Q: What does DFT (PBEsol) give for hexagonal V$_{2}$AlC in P6$_{3}$/mmc (MAX-phase structure, in shear on (0001) along [1-100], other stresses relaxed) (remark: not checked against measurements)?
A: The engineering shear strain γ at the ideal shear strength is 11.8 %.

Task: estimate the DFT (PBEsol) result for cubic RhSi in P2$_{1}$3 (B20 structure, in shear on (001) along [110], other stresses relaxed) (remark: not checked against measurements).
Answer: engineering shear strain γ at the ideal shear strength 21 %